formula, case, theory, remark, result
substitutional S on the Ni sublattice at the Σ5 (210)/[001] STGB in fluorite NiSi2, "most energetically favourable site, 1 impurity atom per 1.30 nm²", r²SCAN, -, minimum S-Si distance from the solute 2.14 Å; Voronoi volume of the S solute 17.5 Å3
S substituting for Ti at the coincidence interface of C54 TiSi2(001) with two sheets of graphene, "most stable site, one solute atom per 0.59 nm², matched at 1:4 surface cells, rotated by 0.1°, graphene strained by -2.8% and -3.4%, with a the shortest axis and c the longest", r2SCAN+rVV10, "an idealized interface, with no sites tried inside the graphene", minimum S-Si distance from the solute 2.32 Å; minimum S-Ti distance from the solute 2.43 Å; minimum S-C distance from the solute 3.10 Å; S solute charge from Bader analysis -1.15 e; Voronoi volume of the S solute 18.2 Å3